Simulation summary

Task: estimate the r2SCAN+rVV10 result for vacancy-compensated Zn-doped Pca2₁ Hf0.5Zr0.5O2, Zn on 3.12% of cation sites and vacancies on 1.56% of O sites ((111)-oriented film at -2% epitaxial strain, biaxial, one Zr16Hf15ZnO63 special quasirandom structure, uniform switching through the t-phase) (remark: the tetragonal structure is distorted).
Answer: transition-state volume per cation 33.18 Å^3 and calculated energy band gap (at the transition state) 4.2 eV